| compound | symmetry | system | functional | remark | formation energy [eV] |
|---|---|---|---|---|---|
| Ga3 La2 Pt4 Si1 | C222 | v_{Pt}× defect (site 3 of 3), 30-atom simulation cell, with respect to the elemental phases | HSE06 | doubtful: it includes the strain energy of another functional's geometry | 3.06 |
| Ni1 O10 Se2 V2 | P-1 | Ni_{Se}× defect, 30-atom simulation cell, with respect to the elemental phases | r²SCAN | doubtful: it includes the strain energy of another functional's geometry | 1.98 |